Calculated properties

According to rMS-RPBEl, a neutral La vacancy (14-fold site) in La3Pt2Pd2Ge4 (Immm) (33-atom cell) has a density of states within about 0.4 eV of the Fermi energy of 0.626 states/eV per atom.
According to PBEsol, Ga-site Pb (site 2 of 3) in Y2PdAu3Ga4 (C222) (1 out of 12) has a density of states within about 0.4 eV of the Fermi energy of 0.491 states/eV per atom.
At the r²SCAN level, a neutral Ta vacancy in YTaGe (I4/mmm) (30-atom cell) shows a density of states within about 0.4 eV of the Fermi energy of 0.819 states/eV per atom.
At the r2SCAN+SOC level, Hf6FeGe2 (P31m) shows a density of states within about 0.4 eV of the Fermi energy of 0.911 states/eV per atom.
According to PBEsol, Ge-site Pb in PdTi2Ge2 (P4/mbm) (25% Pb substitution) has a density of states within about 0.4 eV of the Fermi energy of 0.798 states/eV per atom.
According to r²SCAN, Ba2AgB2S6 (C2/m) has a density of states within about 0.4 eV of the Fermi energy of 0.135 states/eV per atom.
According to SCAN+rVV10, Ti8C6SbAs (P2/m) has a density of states within about 0.4 eV of the Fermi energy of 0.523 states/eV per atom.
At the OFR2 level, Y3Zn2Ga (C2/m) shows a density of states within about 0.4 eV of the Fermi energy of 0.726 states/eV per atom.
At the r²SCAN level, CaAu2 (Imma) shows a density of states within about 0.4 eV of the Fermi energy of 0.312 states/eV per atom.
At the r²SCAN level, Ta-site Ce (site 2 of 2) in 6R-TaS2 (R3m) (1 out of 8) shows a density of states within about 0.4 eV of the Fermi energy of 0.534 states/eV per atom.
At the HSE06 level, WPd7 (I4/mmm) shows a density of states within about 0.4 eV of the Fermi energy of 0.543 states/eV per atom.
According to LDA, Ti-site Hf in TiMoAuAl (Pmmm) (1 out of 8) has a density of states within about 0.4 eV of the Fermi energy of 0.657 states/eV per atom.
According to HSE06, Co-site Ni (site 5 of 6) in Co3Ag2 (P3m1) (16.7% Ni substitution) (remark: doubtful: the run may have ended in a false, metastable or unconverged electronic or spin state) has a density of states within about 0.4 eV of the Fermi energy of 0.272 states/eV per atom and a spin polarisation near the Fermi level of -19.93 %.
According to HSE06, LaFeSi2 (P21/m) has a density of states within about 0.4 eV of the Fermi energy of 0.358 states/eV per atom.
At the r²SCAN level, Ge-site Sn (12-fold site) in Ta8Ge5 (R-3m) (1 out of 10) shows a density of states within about 0.4 eV of the Fermi energy of 0.549 states/eV per atom.
At the PBEsol level, Rh3CoGa4 (P4/mmm) shows a density of states within about 0.4 eV of the Fermi energy of 0.408 states/eV per atom, a spin polarisation near the Fermi level of 4.08 % and a largest atomic spin magnetic moment of 0.434 Bohr magnetons.